We ran r2SCAN meta-GGA on a (01-11) slab of Sc4In2O9 (P-3c1) and found that its surface energy per unit area is 1.62 J/m^2.

We ran r2SCAN meta-GGA on the (11-22) surface of MnCuSb2 (P-3m1) and found that its surface energy per unit area is 0.69 J/m^2.

When a (101) slab of Ca2LaFe2GaO8 (Pm) is calculated with r2SCAN meta-GGA (remark: may be polar), the surface energy per unit area is 1.34 J/m^2.

We ran r2SCAN meta-GGA on a (0001) slab of ZrTi2 (P6/mmm) and found that its surface energy per unit area is 1.97 J/m^2.

We ran r2SCAN meta-GGA on the (111) surface of BeGeN2 (I-42d) (remark: may be polar) and found that its surface energy per unit area is 2.88 J/m^2.

When a (10-11) slab of Pd3Se8 (R-3) is calculated with r2SCAN meta-GGA, the surface energy per unit area is 0.27 J/m^2.

We ran r2SCAN meta-GGA on a (201) slab of Rb2AlH2F3 (Cmmm) and found that its surface energy per unit area is 0.27 J/m^2.

When a (112) slab of HfMoAl6 (P4/mmm) is calculated with r2SCAN meta-GGA, the surface energy per unit area is 1.58 J/m^2.